Simulation summary

| crystal | space group | theory | shortest distance from Al to another atom [Å] |
|---|---|---|---|
| AlTaO4 | C2/m | DFT (PBE) | 1.834 |
| Al2SiO5 | C2/c | DFT (PBE) | 1.810 |
| Al2PAs | Cc | DFT (PBEsol) | 2.372 |